Simulation summary

CaMg5SbAs3 (P3m1, no. 156) / r2SCAN / electron effective mass m*: 0.38 m₀
KMnSb (P4/nmm, no. 129) / r2SCAN / electron effective mass m*: 1.34 m₀